Compound	Space group	System	Method	Remark	Computed band-gap energy [eV]	experiment
ScAuO3	Cmmm, orthorhombic	-	MS2	-	1.01	-
Ti2ZnGe3	Amm2, orthorhombic	-1% biaxial strain in the (100) plane	HSE12s	-	0.00	-
HfAg2	P6/mmm	-	optB86b-vdW	-	0.00	-
BaGa2Te4	Cccm	on the lattice of SrGa2Te4	r2SCAN+SOC	-	0.55	-
Rb2AuAgSe2	C2/m, monoclinic	-	BEEF-vdW	-	1.61	-
hexagonal WSi2	P6222	+2% biaxial strain in the (10-10) plane, other dimensions held	DFT (PBEsol)	doubtful: the gap is so narrow that the bands may be crossed or inverted	0.04	WSi2 (hexagonal, P6222): band gap 0.4 eV (film, from temperature dependence of resistivity, resistivity versus temperature)
yttrium nitride (YN)	P6_3/mmc, hexagonal	+1.5% shear strain between [1-100] and [11-20]	GW (G₀W₀@PBEsol)	-	1.62	unstrained YN (Fm-3m): band gap 1.5 eV
Mn2Sb	P4/nmm	-	MS-B86bl	not the ground state	0.00	-
ordered GaP0.5Sb0.5	Cm, monoclinic	-	r2SCAN+rVV10	-	0.25	-
ordered Y3Sn0.5Si0.5C	Fm-3m, cubic	-	WC	-	0.00	-
MgNi	P4/mmm, tetragonal	-	DFT (r2SCAN)	-	0.00	-
CoRh4Ti5	P4/mmm, tetragonal	-	DFT (r2SCAN)	-	0.00	-
KMg4Sb3	R-3m, rhombohedral	+3% biaxial strain in the (0001) plane	evGW0@r2SCAN	-	1.40	-
ordered Mg0.5Zn0.5Te	P-4m2, tetragonal	-	LDA (VWN)	-	1.37	-
RhGaS	Pmn2_1, orthorhombic	+2% uniaxial strain along [010]	hybrid DFT (HSE06)	-	0.79	-
Cs2PtF4Cl2	I4/mmm, tetragonal	-	DFT (PBEsol)	-	2.02	-